Computed values

Compound  System  Functional  Isotropic ¹⁴N hyperfine coupling a [MHz]  Axial ¹⁴N hyperfine coupling b (A∥ = a + 2b) [MHz]  Quadrupole coupling eQVzz/h of ¹⁴N [MHz]  Net spin on the atom (in its Voronoi cell) [electrons]
AlN (aluminum nitride)  Zn–Ga defect pair (Zn_Al–Ga_Al), charge 0, spin 1/2, about Cs symmetry, nucleus: N with 4 Al at 1.89 to 1.90 Å, 2.92 Å from the atom with the most spin, mean of 2 alike  DD-PBE0 on HSE06 geometries  2.49  2.48  0.27  0.043